Calculated properties

| Formula | Space group | Functional | Width of the energy range where the principal components of Re ε differ in sign [eV] | Average interband dielectric loss factor ε″ over the 800–2500 nm band |
|---|---|---|---|---|
| CaAuGa₃ | #107 | r2SCAN | 0.00 | 18 |
| V4SiC2P | P-6m2 | r2SCAN | 0.00 | 30 |
| Ca3MgZn | Cmcm | r2SCAN | 0.00 | 22 |
| Sr₂Ag₄Sn₃Ge | #115 | r2SCAN | 0.00 | 30 |